DFT results

Q: What does BEEF-vdW give for the (10-10) surface of GdPdSb [P63mc] (15.8 Å film) (remark: doubtful: it includes the strain energy of another functional's geometry)?
A: The surface formation energy is 1.11 J/m².